DFT results

HfO2/SiO2 on Si0.75Ge0.25(001) strained to Si, Si vacancy with added 4 H (charge 0; 3.0 Å into the Si0.75Ge0.25 from the Si0.75Ge0.25/SiO2 interface at the channel's upper face; nearest its centre are H at 1.1 Å, H at 1.1 Å and H at 1.2 Å) in a stack | PBEsol on HSE06 geometries (remark: atoms' shifts narrowly missed their lab check; one small model of the interface; the alloy is an ordered stand-in) | initial-state shift in the 2p binding energy of one germanium atom caused by the defect centered 4.4 Å away: 0.01 eV | initial-state shift in the 2p binding energy of one germanium atom caused by the defect centered 4.5 Å away: 0.01 eV | initial-state ΔBE(O 1s) due to the defect (avg. of 2 atoms, 4.7 Å from defect center): 0.01 eV
α-Al2O3 (R-3c), Hf on Al's site next to a vacancy of Al, charge -3, spin 1/2, about C1 symmetry, nucleus: Al with 6 O at 1.81 to 2.00 Å, 3.42 Å from the atom with the most spin | PBEsol on HSE06 geometries (remark: the isotropic part lacks core polarization) | ²⁷Al Fermi contact coupling A_iso: 10.3 MHz | ²⁷Al anisotropic hyperfine constant b (A∥ = a + 2b): 0.80 MHz